Simulation summary

We ran WC on InAl$_{2}$P$_{2}$Sb in P3m1 (on the lattice of GaAl2P2Sb) and found that its electronic DOS in a window of about ±0.2 eV centered on the Fermi energy is 0.169 states/eV per atom. When In$_{2}$Ga$_{3}$BAs$_{6}$ in Pmm2 is calculated with PET-OMat-S (machine-learned potential), the bulk elastic modulus is 62 GPa. When PdSi$_{2}$ in Fm-3m is calculated with DFT (PBEsol), the bulk elastic modulus is 146 GPa. We ran r2SCAN meta-GGA on CsRb$_{2}$SbF$_{6}$ in R3 and found that its average electron effective mass is 2.21 m₀. When ScPtRhIn in F-43m is calculated with WC, the electronic DOS in a window of about ±0.2 eV centered on the Fermi energy is 0.743 states/eV per atom and the average band velocity magnitude at E$_{F}$ is 4.559 10⁵ m/s. We ran DFT-LDA on VCr in Pm-3m and found that its electronic DOS in a window of about ±0.2 eV centered on the Fermi energy is 0.814 states/eV per atom, its average band velocity magnitude at E$_{F}$ is 5.286 10⁵ m/s, its shear modulus (VRH average) is 65.37 GPa, its Young's modulus E in the Hill approximation is 180.8 GPa, its elastic stiffness c11 is 445.2 GPa and its elastic stiffness c12 is 162.0 GPa. We ran r2SCAN meta-GGA on ReMoB2 in Amm2 (remark: without LO-TO splitting) and found that its highest Γ-point phonon frequency is 716 cm⁻¹. When SrCuAgSiSSe$_{3}$ in P1 is calculated with MACE-MPA-0 (machine-learned potential), the bulk elastic modulus is 40 GPa.